Calculations on tetragonal Co1 Fe5 Mn2(100) surface [I4mm] (7.9 Å slab) with DFT (PBEsol) yield an E_surf of 2.99 J/m2.
Calculations on the (10-11) surface of YbHg2 [P6/mmm] (10.6 Å film) with HSE03 yield an electron work function of 3.41 eV.
With DFT (PBEsol), we obtain for a neutral Ga-on-P antisite (next to 4 Al) in In2GaAl4P7 [Imm2] (28-atom cell, from the pure elements) (remark: doubtful) an E_f of 3.38 eV.
Calculations on the (001) surface of YIrSn [Pnma] (15.9 Å film) with DFT (r2SCAN) yield a near-Fermi-level density of states (DOS, window half-width ≈ 0.2 eV) of 0.560 states/eV per atom.